First-principles data

compound & space group & system & theory & remark & result \\
\hline
Bi$_2$GeO$_5$ & #36 & - & r²SCAN & - & largest longitudinal e 3.14 C/m²; largest longitudinal d 26.5 pC/N; largest shear d 35.8 pC/N; size of hydrostatic d 38.3 pC/N; largest longitudinal g 62.7 mV m/N; largest thickness coupling k2 20.8 % \\
Gd$_4$Ru$_6$O$_{19}$ & #197 & - & r²SCAN & - & volume 11.7 Å³ per atom \\
CuAuIn$_2$S$_4$ & #42 & evaluated at temperature T = 300 K & r²SCAN & - & lattice thermal conductivity within one 100 nm grain (a) 3.2 W/(m K); lattice thermal conductivity within one 100 nm grain (b) 1.4 W/(m K); lattice thermal conductivity within one 100 nm grain (c) 0.96 W/(m K) \\
Ba$_3$Y$_2$O$_6$ & #139 & - & r²SCAN & - & strongest infrared line 238 cm-1; strongest infrared line's intensity 2386 km/mol; total infrared intensity 8463 km/mol; highest polar longitudinal frequency 647 cm-1 \\
Ca$_2$TiO$_4$ & #70 & hole carriers & r2SCAN+SOC & - & Seebeck coefficient at 300 K (doping 1e+18 per cm³) 719 μV/K; Seebeck coefficient at 300 K (doping 1e+19 per cm³) 522 μV/K; Seebeck coefficient at 300 K (doping 1e+20 per cm³) 328 μV/K; Seebeck coefficient at 300 K (doping 1e+21 per cm³) 153 μV/K \\
rhombohedral lanthanum chromium oxide & - & T = 600 K & r2SCAN+U & - & frequency below which heat is carried in 100 nm grains (50%) 189 cm-1; frequency below which heat is carried in 100 nm grains (90%) 410 cm-1 \\
BaCd$_2$P$_2$ & #164 & evaluated at temperature T = 300 K & r2SCAN+rVV10 & - & lattice thermal conductivity within one 100 nm grain (a) 3.7 W/(m K); lattice thermal conductivity within one 100 nm grain (b) 3.7 W/(m K); lattice thermal conductivity within one 100 nm grain (c) 2.9 W/(m K) \\
CdIn$_4$Br$_6$ & #128 & - & r2SCAN+rVV10 & - & volume 30.3 Å³ per atom \\
CuSnF6 & C2/c & - & r²SCAN & - & rms displacement at 298 K (F, a) 0.119 Å; rms displacement at 298 K (F, b) 0.119 Å; rms displacement at 298 K (F, c) 0.122 Å \\
MgCr2V2S8 & Imm2 & - & r²SCAN & - & rms displacement along one axis at 298 K (Mg) 0.100 Å; rms displacement along one axis at 298 K (Cr) 0.093 Å; rms displacement along one axis at 298 K (V) 0.106 Å; rms displacement along one axis at 298 K (S) 0.095 Å \\
BaSrLaBiO$_6$ & #7 & - & r²SCAN & - & isochoric specific heat at 298 K 0.317 J/(g K) \\
NbN$_2$F$_5$ & #44 & - & r²SCAN & signs depend on the cell's orientation & second-harmonic coefficient (d33) 0.85 pm/V; second-harmonic coefficient (d31) -0.33 pm/V; second-harmonic coefficient (d32) -0.31 pm/V \\
BaSm$_2$PtO$_5$ & #127 & - & r²SCAN & - & highest phonon frequency 728 cm-1; mean phonon frequency 272 cm-1; Debye temperature of the mean phonon frequency 522 K; widest phonon gap 128 cm-1; zero point energy 50.6 meV/atom; isochoric specific heat at 298 K 0.264 J/(g K) \\
CdZnS2 & Pmc21 & - & r²SCAN & - & mean linear thermal expansion (200 K) 5.2 ppm/K; mean linear thermal expansion (300 K) 6.3 ppm/K; mean linear thermal expansion (400 K) 6.8 ppm/K; mean linear thermal expansion (500 K) 7.0 ppm/K; mean linear thermal expansion (700 K) 7.2 ppm/K; mean linear thermal expansion (1000 K) 7.3 ppm/K \\
SrAg$_2$GeSe$_2$S$_2$ & #5 & CB electrons & r2SCAN+SOC & The undoped crystal's own electrons and holes change the coefficient by 10 μV/K or more up to 10¹⁸ per cm³ at 900 K, and the second set's often at heavier doping and lower temperature too. Those values hang on the gap, and on giving electrons and holes the same relaxation time. r2SCAN usually makes a gap too narrow. HSE06 gives these bands a gap of 1.09 eV & highest power factor over relaxation time (300 K) 6.5 ×10¹⁰ W/(m K² s); highest power factor over relaxation time (600 K) 18 ×10¹⁰ W/(m K² s); highest power factor over relaxation time (900 K) 30 ×10¹⁰ W/(m K² s) \\
SeS & #1 & CB electrons & HSE06+SOC & - & Seebeck coefficient at 900 K (doping 1e+18 per cm³) -734 μV/K; Seebeck coefficient at 900 K (doping 1e+19 per cm³) -537 μV/K; Seebeck coefficient at 900 K (doping 1e+20 per cm³) -342 μV/K; Seebeck coefficient at 900 K (doping 1e+21 per cm³) -170 μV/K \\